Computed values

compound, symmetry, functional, volume [Å³/atom]
BaWN₃, C2/m, PBEsol, 16.6